First-principles data

bare W(110), surface W atom (bonded to H and 10 W, and to C of the adsorbate; level with the adsorbate-free surface's top heavy atom; one of 3 alike) beside reacted GaMe3 (split into CH3Ga (on W) and 2 × CH3 (on W)), coverage 0.88 per nm² by r2SCAN+rVV10 (remark: other products may be lower) → d_W-H 2.22 Å, minimum W–W bond length 2.70 Å, longest W–W bond length 3.16 Å, W(surface)-C(adsorbate) bond distance 2.43 Å